Simulation summary

When an In atom (neighbours O at 2.11, 2.12 and 2.18 Å; nearest metal Zn at 2.85 Å; 1.72 Å from the defect) with the most spin in its sphere at an O vacancy holding one H (charge 0; as H on metal; the missing O was bonded to 1 In and 2 Zn; nearest metals In at 1.7 Å, Zn at 2.2 Å, Zn at 2.5 Å, Zn at 2.6 Å and Zn at 3.1 Å) in amorphous indium-zinc oxide (1:5 In:Zn) is calculated with LAK on r2SCAN geometries (remark: a learned potential made the glass; this form is never the stable one in HSE06), the site-projected s spin magnetisation (PAW sphere) is 0.146 electrons, the p-orbital spin population in the atom's PAW sphere is 0.108 electrons and the n_d↑ − n_d↓ in the atom's PAW sphere is -0.006 electrons.
When a Ga atom (neighbours O at 1.83, 1.84 and 1.91 Å; nearest metal Zn at 3.12 Å; 1.85 Å from the defect) with the most spin in its sphere at an O vacancy (charge +1; the missing O was bonded to 2 Ga and 1 Zn; nearest metals Ga at 1.8 Å, Zn at 2.0 Å, In at 2.5 Å, Ga at 3.0 Å and Zn at 3.2 Å) in amorphous In-Ga-Zn-O (In:Ga:Zn = 2:3:1) is calculated with r²SCAN (remark: a learned potential made the glass; it may ionize in a larger cell; this form is never the stable one in HSE06), the site-projected s spin magnetisation (PAW sphere) is 0.107 electrons, the p-orbital spin population in the atom's PAW sphere is 0.092 electrons and the n_d↑ − n_d↓ in the atom's PAW sphere is 0.006 electrons.
We ran HSE06 on r2SCAN geometries on an O atom (neighbours Ga at 1.87 Å (which has 5 O), In at 2.09 Å (6 O), In at 2.19 Å (4 O), In at 2.40 Å (6 O); 3.54 Å from the defect) at an O vacancy (charge +1; the missing O was bonded to 2 In and 1 Ga; nearest metals In at 2.0 Å, In at 3.0 Å, Ga at 3.1 Å, Ga at 3.2 Å and Ga at 3.3 Å) in amorphous indium-gallium oxide (1:1 In:Ga) (remark: a learned potential made the glass; this form is never the stable one in HSE06) and found that its site-projected s spin magnetisation (PAW sphere) is 0.009 electrons and its p-orbital spin population in the atom's PAW sphere is 0.059 electrons.
When a Ga atom (neighbours O at 1.84, 1.88 and 1.89 Å; H at 1.86 Å; nearest metal Ga at 2.67 Å; 1.53 Å from the defect) at an O vacancy holding one H (charge 0; as H on metal; the missing O was bonded to 3 Ga; nearest metals Ga at 1.5 Å, Ga at 1.8 Å, Ga at 2.1 Å, Ga at 3.2 Å and Ga at 3.7 Å) in amorphous Ga-Zn oxide (Ga:Zn = 5:1) is calculated with HSE06 on r2SCAN geometries (remark: a learned potential made the glass; this form is never the stable one in HSE06), the site-projected s spin magnetisation (PAW sphere) is 0.037 electrons, the p-orbital spin population in the atom's PAW sphere is 0.049 electrons and the n_d↑ − n_d↓ in the atom's PAW sphere is 0.020 electrons.
We ran LAK on r2SCAN geometries on an O atom (neighbours Ga at 1.90 Å (which has 4 O), Zn at 1.96 Å (4 O), Zn at 2.00 Å (4 O); 2.09 Å from the defect) at an O vacancy (charge +1; the missing O was bonded to 1 In and 2 Ga; nearest metals Ga at 1.7 Å, In at 1.8 Å, Ga at 2.8 Å, Zn at 3.3 Å and Ga at 3.4 Å) in amorphous In-Ga-Zn oxide (In:Ga:Zn = 1:2:1) (remark: a learned potential made the glass; this form is never the stable one in HSE06) and found that its site-projected s spin magnetisation (PAW sphere) is 0.007 electrons and its p-orbital spin population in the atom's PAW sphere is 0.051 electrons.
We ran HSE06 on r2SCAN geometries on an O atom (neighbours Zn at 2.08 Å (which has 4 O), In at 2.17 Å (4 O), In at 2.22 Å (5 O), In at 2.35 Å (5 O); 2.0 Å from the defect) at an O vacancy (charge +1; the missing O was bonded to 4 In; nearest metals In at 1.9 Å, In at 2.1 Å, In at 2.1 Å, In at 2.5 Å and Zn at 3.2 Å) in amorphous In-Ga-Zn-O (In:Ga:Zn = 5:1:3) (remark: a learned potential made the glass; the structure isn't a minimum in HSE06; it may ionize in a larger cell; this form is never the stable one in HSE06) and found that its site-projected s spin magnetisation (PAW sphere) is 0.010 electrons and its p-orbital spin population in the atom's PAW sphere is 0.050 electrons.
We ran r²SCAN on a Ga atom (neighbours O at 1.83, 1.87, 1.87 and 1.88 Å; nearest metal Ga at 2.97 Å; 4.08 Å from the defect) at an O vacancy holding one H (charge 0; as H on metal; the missing O was bonded to 3 Ga; nearest metals Ga at 2.2 Å, Ga at 2.4 Å, Ga at 2.6 Å, Ga at 3.1 Å and Ga at 3.3 Å) in amorphous-phase Ga2O3 (remark: a learned potential made the glass; this form is never the stable one in HSE06) and found that its site-projected s spin magnetisation (PAW sphere) is 0.002 electrons, its p-orbital spin population in the atom's PAW sphere is 0.003 electrons and its n_d↑ − n_d↓ in the atom's PAW sphere is 0.001 electrons.
When a Ga atom (neighbours O at 1.86, 1.93, 1.98 and 1.99 Å; nearest metal Ga at 2.83 Å; 1.75 Å from the defect) with the most spin in its sphere at an O vacancy (charge +1; the missing O was bonded to 1 Ga and 2 Zn; nearest metals Ga at 1.8 Å, Zn at 2.1 Å, Zn at 2.3 Å, Zn at 3.2 Å and Ga at 3.4 Å) in amorphous gallium-zinc oxide (1:2 Ga:Zn) is calculated with r²SCAN (remark: a learned potential made the glass; it may ionize in a larger cell; this form is never the stable one in HSE06), the site-projected s spin magnetisation (PAW sphere) is 0.077 electrons, the p-orbital spin population in the atom's PAW sphere is 0.056 electrons and the n_d↑ − n_d↓ in the atom's PAW sphere is 0.008 electrons.
When an O atom (neighbours Ga at 1.93 Å (which has 5 O), In at 2.15 Å (4 O), In at 2.19 Å (6 O), In at 2.21 Å (5 O); 3.16 Å from the defect) at an O vacancy (charge +1; the missing O was bonded to 1 In, 1 Ga and 1 Zn; nearest metals In at 2.3 Å, Zn at 2.6 Å, Zn at 2.8 Å, Ga at 2.9 Å and In at 3.1 Å) in a-InGaZnO4 at a low density of 5.24 g/cm³ is calculated with LAK on r2SCAN geometries (remark: a learned potential made the glass; it may ionize in a larger cell; this form is never the stable one in HSE06), the site-projected s spin magnetisation (PAW sphere) is 0.009 electrons and the p-orbital spin population in the atom's PAW sphere is 0.044 electrons.
We ran LAK on r2SCAN geometries on an In atom (neighbours O at 2.13, 2.13, 2.16, 2.21, 2.21 and 2.42 Å; nearest metal In at 3.16 Å; 4.59 Å from the defect) at an O vacancy (charge +1; the missing O was bonded to 1 In, 1 Ga and 1 Zn; nearest metals Zn at 1.8 Å, In at 1.9 Å, Ga at 2.4 Å, Zn at 3.0 Å and In at 3.3 Å) in amorphous In-Ga-Zn-O (In:Ga:Zn = 2:1:2) (remark: a learned potential made the glass; this form is never the stable one in HSE06) and found that its site-projected s spin magnetisation (PAW sphere) is 0.002 electrons, its p-orbital spin population in the atom's PAW sphere is 0.001 electrons and its n_d↑ − n_d↓ in the atom's PAW sphere is 0.001 electrons.
When a Ga atom (neighbours O at 1.81, 1.83 and 1.87 Å; nearest metal In at 3.02 Å; 1.81 Å from the defect) with the most spin in its sphere at an O vacancy (charge +1; the missing O was bonded to 2 In, 1 Ga and 1 Zn; nearest metals Ga at 1.8 Å, In at 2.0 Å, Zn at 2.4 Å, In at 2.7 Å and In at 3.6 Å) in amorphous In-Ga-Zn-O (In:Ga:Zn = 5:1:6) is calculated with r²SCAN (remark: a learned potential made the glass; this form is never the stable one in HSE06), the site-projected s spin magnetisation (PAW sphere) is 0.060 electrons, the p-orbital spin population in the atom's PAW sphere is 0.093 electrons and the n_d↑ − n_d↓ in the atom's PAW sphere is 0.011 electrons.
When an O atom (neighbours Ga at 1.87 Å (which has 3 O), Zn at 2.00 Å (4 O), Ga at 2.03 Å (5 O), In at 2.25 Å (5 O); 2.85 Å from the defect) at an O vacancy (charge +1; the missing O was bonded to 1 In, 1 Ga and 2 Zn; nearest metals Ga at 1.8 Å, In at 2.3 Å, Zn at 2.3 Å, Zn at 2.5 Å and Zn at 3.4 Å) in amorphous In-Ga-Zn oxide (In:Ga:Zn = 4:1:1) is calculated with HSE06 on r2SCAN geometries (remark: a learned potential made the glass; it may ionize in a larger cell; this form is never the stable one in HSE06), the site-projected s spin magnetisation (PAW sphere) is 0.006 electrons and the p-orbital spin population in the atom's PAW sphere is 0.048 electrons.
We ran LAK on r2SCAN geometries on a Ga atom (neighbours O at 1.84, 1.85 and 1.97 Å; nearest metal Zn at 2.80 Å; 2.26 Å from the defect) with the most spin in its sphere at an O vacancy (charge +1; the missing O was bonded to 2 Ga and 2 Zn; nearest metals Ga at 2.2 Å, Ga at 2.3 Å, Zn at 2.4 Å, Zn at 2.6 Å and Ga at 3.5 Å) in amorphous Ga-Zn oxide (Ga:Zn = 2:1) (remark: a learned potential made the glass; this form is never the stable one in HSE06) and found that its site-projected s spin magnetisation (PAW sphere) is 0.114 electrons, its p-orbital spin population in the atom's PAW sphere is 0.105 electrons and its n_d↑ − n_d↓ in the atom's PAW sphere is 0.008 electrons.
We ran LAK on r2SCAN geometries on an In atom (neighbours O at 2.07, 2.12, 2.24, 2.29, 2.29 and 2.42 Å; nearest metal Zn at 3.14 Å; 4.12 Å from the defect) at an O vacancy (charge +1; the missing O was bonded to 1 In and 2 Zn; nearest metals Zn at 1.8 Å, In at 2.0 Å, Zn at 2.3 Å, Zn at 3.4 Å and Zn at 3.5 Å) in amorphous In-Zn oxide (In:Zn = 1:1) (remark: a learned potential made the glass; this form is never the stable one in HSE06) and found that its site-projected s spin magnetisation (PAW sphere) is 0.001 electrons, its p-orbital spin population in the atom's PAW sphere is 0.001 electrons and its n_d↑ − n_d↓ in the atom's PAW sphere is 0.001 electrons.
We ran HSE06 on r2SCAN geometries on a Zn atom (neighbours O at 1.91, 1.94 and 1.97 Å; nearest metal Ga at 2.91 Å; 1.96 Å from the defect) at an O vacancy (charge +1; the missing O was bonded to 2 Ga and 1 Zn; nearest metals Ga at 1.8 Å, Zn at 2.0 Å, Ga at 2.7 Å, Ga at 3.5 Å and Ga at 3.6 Å) in amorphous gallium-zinc oxide (1:1 Ga:Zn) (remark: a learned potential made the glass; this form is never the stable one in HSE06) and found that its site-projected s spin magnetisation (PAW sphere) is 0.013 electrons, its p-orbital spin population in the atom's PAW sphere is 0.019 electrons and its n_d↑ − n_d↓ in the atom's PAW sphere is 0.008 electrons.
When an H atom (neighbours In at 1.85 Å (which has 4 O), In at 1.88 Å (4 O); nearest O at 2.57 and 2.59 Å) at an O vacancy holding two H (charge +1; as two H on metals; the missing O was bonded to 3 In and 1 Zn; nearest metals In at 2.2 Å, In at 2.2 Å, In at 2.5 Å, Zn at 2.6 Å and In at 3.3 Å) in amorphous indium-zinc oxide (2:1 In:Zn) is calculated with HSE06 on r2SCAN geometries (remark: a learned potential made the glass; the structure isn't a minimum in HSE06; this form is never the stable one in HSE06), the site-projected s spin magnetisation (PAW sphere) is 0.014 electrons.
We ran LAK on r2SCAN geometries on an O atom (neighbours Zn at 1.93 Å (which has 4 O), Ga at 1.96 Å (6 O), In at 2.16 Å (4 O), Ga at 2.24 Å (5 O); 4.01 Å from the defect) at an O vacancy holding one H (charge 0; as H on metal; the missing O was bonded to 2 In, 1 Ga and 1 Zn; nearest metals Zn at 2.1 Å, In at 2.2 Å, In at 2.2 Å, Ga at 2.2 Å and Zn at 3.4 Å) in amorphous In-Ga-Zn-O (In:Ga:Zn = 2:1:3) (remark: a learned potential made the glass; this form is never the stable one in HSE06) and found that its site-projected s spin magnetisation (PAW sphere) is 0.004 electrons and its p-orbital spin population in the atom's PAW sphere is 0.083 electrons.
When a Ga atom (neighbours O at 1.81, 1.81 and 1.83 Å; nearest metal Ga at 2.76 Å; 2.3 Å from the defect) at an O vacancy (charge +1; the missing O was bonded to 4 Ga; nearest metals Ga at 1.9 Å, Ga at 2.3 Å, Ga at 2.3 Å, Ga at 2.4 Å and Ga at 3.2 Å) in amorphous indium-gallium oxide (1:2 In:Ga) is calculated with r²SCAN (remark: a learned potential made the glass; this form is never the stable one in HSE06), the site-projected s spin magnetisation (PAW sphere) is 0.006 electrons, the p-orbital spin population in the atom's PAW sphere is 0.035 electrons and the n_d↑ − n_d↓ in the atom's PAW sphere is 0.023 electrons.
We ran r²SCAN on an H atom (neighbours Zn at 1.73 Å (which has 3 O), In at 1.90 Å (5 O); nearest O at 2.74 and 2.83 Å) at an O vacancy holding one H (charge 0; as H on metal; the missing O was bonded to 3 In; nearest metals In at 1.9 Å, In at 2.1 Å, In at 2.5 Å, Zn at 2.6 Å and In at 3.6 Å) in amorphous In-Ga-Zn-O (In:Ga:Zn = 3:1:1) (remark: a learned potential made the glass; this form is never the stable one in HSE06) and found that its site-projected s spin magnetisation (PAW sphere) is 0.031 electrons.
We ran r²SCAN on an In atom (neighbours O at 2.05, 2.13, 2.15, 2.15 and 2.20 Å; nearest metal Zn at 2.93 Å; 3.23 Å from the defect) at an O vacancy holding two H (charge +1; as two H on metals; the missing O was bonded to 1 In and 3 Zn; nearest metals Zn at 1.7 Å, In at 1.9 Å, Zn at 2.2 Å, Zn at 2.7 Å and In at 3.2 Å) in amorphous indium-zinc oxide (1:2 In:Zn) (remark: a learned potential made the glass; this form is never the stable one in HSE06) and found that its site-projected s spin magnetisation (PAW sphere) is -0.001 electrons, its p-orbital spin population in the atom's PAW sphere is -0.001 electrons and its n_d↑ − n_d↓ in the atom's PAW sphere is 0.001 electrons.
We ran LAK on r2SCAN geometries on a Zn atom (neighbours O at 1.92, 1.98 and 2.02 Å; H at 1.72 Å; nearest metal Ga at 2.96 Å; 1.72 Å from the defect) at an O vacancy holding one H (charge 0; as H on metal; the missing O was bonded to 1 Ga and 3 Zn; nearest metals Ga at 1.7 Å, Zn at 2.0 Å, Zn at 2.0 Å, Zn at 2.2 Å and Zn at 3.1 Å) in amorphous gallium-zinc oxide (1:5 Ga:Zn) (remark: a learned potential made the glass; this form is never the stable one in HSE06) and found that its site-projected s spin magnetisation (PAW sphere) is 0.002 electrons, its p-orbital spin population in the atom's PAW sphere is 0.005 electrons and its n_d↑ − n_d↓ in the atom's PAW sphere is 0.004 electrons.
When an In atom (neighbours O at 2.06, 2.09, 2.16 and 2.24 Å; H at 2.25 Å; nearest metal Zn at 3.06 Å; 2.02 Å from the defect) at an O vacancy holding one H (charge 0; as H on metal; the missing O was bonded to 2 In and 1 Ga; nearest metals In at 1.7 Å, In at 2.0 Å, Ga at 2.2 Å, Zn at 3.4 Å and Zn at 3.5 Å) in amorphous In-Ga-Zn-O (In:Ga:Zn = 1:3:2) is calculated with LAK on r2SCAN geometries (remark: a learned potential made the glass; this form is never the stable one in HSE06), the site-projected s spin magnetisation (PAW sphere) is 0.015 electrons, the p-orbital spin population in the atom's PAW sphere is 0.021 electrons and the n_d↑ − n_d↓ in the atom's PAW sphere is 0.007 electrons.
When a Ga atom (neighbours O at 1.80, 1.83 and 1.87 Å; nearest metal Zn at 3.13 Å; 1.9 Å from the defect) with the most spin in its sphere at an O vacancy (charge +1; the missing O was bonded to 3 In and 1 Ga; nearest metals Ga at 1.9 Å, In at 2.3 Å, In at 2.5 Å, In at 2.8 Å and In at 3.5 Å) in amorphous In-Ga-Zn oxide (In:Ga:Zn = 10:1:1) is calculated with LAK on r2SCAN geometries (remark: a learned potential made the glass; this form is never the stable one in HSE06), the site-projected s spin magnetisation (PAW sphere) is 0.070 electrons, the p-orbital spin population in the atom's PAW sphere is 0.090 electrons and the n_d↑ − n_d↓ in the atom's PAW sphere is 0.007 electrons.
We ran r²SCAN on an O atom (neighbours Zn at 1.91 Å (which has 4 O), Zn at 1.96 Å (4 O), In at 2.05 Å (3 O); 3.22 Å from the defect) at an O vacancy (charge +1; the missing O was bonded to 1 In and 2 Zn; nearest metals Zn at 1.8 Å, In at 1.9 Å, Zn at 1.9 Å, Zn at 2.9 Å and In at 3.0 Å) in amorphous In-Ga-Zn-O (In:Ga:Zn = 1:1:4) (remark: a learned potential made the glass; this form is never the stable one in HSE06) and found that its site-projected s spin magnetisation (PAW sphere) is 0.003 electrons and its p-orbital spin population in the atom's PAW sphere is 0.088 electrons.